Simulation summary

formula, method, remark, Hirshfeld charge on the Cu in the product [e]
homogeneous gas reaction in which CuCl oxidatively adds CH₃CH₂I to afford Cu(C₂H₅)ClI, ωB97X-D3(BJ), "a species has a lower, rearranged form; a species is a high-lying triplet, not what would really form", 0.42